First-principles data

When monoclinic hafnium(IV) selenide (HfSe2) [No. 14] is calculated with DFT-r2SCAN (remark: without LO-TO splitting), the top optical phonon is 245 cm⁻¹.
We ran DFT-PBEsol on MgGeZnO3 [P3m1] (remark: without LO-TO splitting) and found that its top optical phonon is 539 cm⁻¹.